1. NiAs-type beryllium telluride (space group P6₃/mmc, #194): r2SCAN+rVV10 width of the photon-energy range with indefinite permittivity 0.00 eV, C*ab 15, CIELAB lightness 79, a* value -10, CIELAB b* 10, smallest principal plasma frequency ħω_p 2.16 eV
2. WTi₃N₄ (space group Pm3̄m, #221): r²SCAN width of the photon-energy range with indefinite permittivity 0.00 eV, C*ab 15, CIELAB lightness 93, a* value -2, CIELAB b* 15, smallest principal plasma frequency ħω_p 8.43 eV